P-doped Si₃Ge (P-4m2, 1.56% of Ge sites substituted, 1.9×10²⁰ cm⁻³), ordered alloy, periodic array of neutral dopants, at the undoped r2SCAN lattice, no spin-orbit coupling; r2SCAN meta-GGA (remark: the same calculation in HSE06 missed its lab check); m*_opt ∥ c (undoped host, rigid bands, same n) 0.311 m_e; optical effective mass perpendicular to the c axis (undoped host, rigid bands, same electron concentration) 0.581 m_e
Si₃Ge (space group P-4m2) in which Bi replaces 6.25% of the Ge atoms (7.5×10²⁰ cm⁻³), ordered alloy, periodic array of neutral dopants, at the undoped r2SCAN lattice, no spin-orbit coupling; TASK on r²SCAN geometries (remark: the same calculation in HSE06 missed its lab check); m*_opt ∥ c (undoped host, rigid bands, same n) 0.404 m_e; optical effective mass perpendicular to the c axis (undoped host, rigid bands, same electron concentration) 0.450 m_e